Computed values

## tetragonal RhZrMg (No. 129)
r2SCAN results
number of 4d electrons per zirconium atom in filled states: 3.1
centroid of the occupied Zr 4d PDOS (E_F = 0): -1.90 eV
number of 4d electrons per rhodium atom in filled states: 8.6
centroid of the occupied Rh 4d PDOS (E_F = 0): -2.69 eV

## LaCu2ZnGa (I-4m2)
r2SCAN results
number of 5d electrons per lanthanum atom in filled states: 2.4
centroid of the occupied La 5d PDOS (E_F = 0): -2.25 eV
number of 4f electrons per lanthanum atom in filled states: 0.2
centroid of the occupied La 4f PDOS (E_F = 0): -1.62 eV
number of 3d electrons per copper atom in filled states: 9.7
centroid of the occupied Cu 3d PDOS (E_F = 0): -3.21 eV

## triclinic PaPbLi2Cl8 (No. 2)
r2SCAN+rVV10 results
number of 6s electrons per lead atom in filled states: 2.0
occupied Pb 6s band center relative to the valence band maximum: -7.93 eV
number of 6p electrons per lead atom in filled states: 1.2
number of 6d electrons per protactinium atom in filled states: 2.1
number of 5f electrons per protactinium atom in filled states: 1.8
occupied Pa 5f band center relative to the valence band maximum: -1.56 eV

## hexagonal Sn3Ir2CoSc3 (No. 189)
r2SCAN results
number of 3d electrons per scandium atom in filled states: 1.9
centroid of the occupied Sc 3d PDOS (E_F = 0): -2.22 eV
number of 3d electrons per cobalt atom in filled states: 8.0
centroid of the occupied Co 3d PDOS (E_F = 0): -1.79 eV
number of 5d electrons per iridium atom in filled states: 8.1
centroid of the occupied Ir 5d PDOS (E_F = 0): -2.56 eV